DFT results

Q: What does MACE-MPA-0 (machine-learned potential) give for Ge_Ga in zinc-blende GaN (F-43m) (1-in-16 replacement)?
A: The ΔE_sub is 0.99 eV.

Task: estimate the LDA result for LaSc (P4/mmm).
Answer: mean atomic volume 27.4 A^3/atom

Q: What does PBE give for Co3Al2Fe (P-3m1)?
A: The crystal density is 6.866 g/cm^3, the avg. NN distance r_NN is 2.449 Å, the lattice parameter a is 4.022 Å, the unit-cell edge length c is 4.948 Å, the average distance d_avg from Al to the 8 nearest atoms is 2.469 Å and the average distance d_avg from Fe to the 8 nearest atoms is 2.462 Å.

Q: What does PBEsol give for Al_Ge in BaPbGe2O6 (P4/mmm) (dopant: Al, 25%)?
A: The DOS near E_F (about ±0.4 eV) is 0.268 states/eV per atom.

Task: estimate the PBEsol result for neutral v_P (site 4 of 7) in In2Ga4AlP7 (Imm2) (periodic cell with 28 atoms) (remark: doubtful).
Answer: total spin magnetic moment of the cell 0.156 μB and largest on-site spin moment 0.009 μB

Task: estimate the PBEsol result for the (001) face of FeSi-type RhSn (d_slab = 10.3 Å).
Answer: DOS near E_F (about ±0.2 eV) 0.523 states/eV per atom

Task: estimate the PET-OMAD-S (machine-learned potential) result for neutral v_Pd in PtPdGeSi (Pmc21) (pure-element reservoirs, 32-atom supercell).
Answer: E_f 2.01 eV

Task: estimate the PBE+D3(BJ) result for neutral Va_V in MoVS2Se2 (P-6m2) (periodic cell with 24 atoms).
Answer: mean outward NN displacement Δr around the defect 0.087 Å and maximum change in position of a host atom 0.102 Å